First-principles data

At the WC level, a Se atom occupying a Br lattice site ($\mathrm{Se_{Br}}$) in SnCs$_{2}$Br$_{2}$Cl$_{4}$ (space group I4/mmm, tetragonal) (substituted fraction x = 1/8) shows a substitution energy of 2.47 eV.
At the DFT-PBEsol level, a W atom occupying a Si lattice site ($\mathrm{W_{Si}}$) in Ta$_{2}$Si (space group I4/mcm, tetragonal) (substituted fraction x = 1/8) shows a substitution energy of 3.29 eV.
According to DFT-HSE06, a Cd atom occupying a Zn lattice site ($\mathrm{Cd_{Zn}}$) in In$_{2}$ZnSiO$_{6}$ (space group R$\bar{3}$, rhombohedral) (substituted fraction x = 1/4) (remark: doubtful: it includes the strain energy of another functional's geometry) has a substitution energy of 1.22 eV.
According to DFT-r2SCAN, a Sc atom occupying a W lattice site ($\mathrm{Sc_{W}}$) in orthorhombic WP$_{2}$ (substituted fraction x = 1/12) has a substitution energy of -0.93 eV.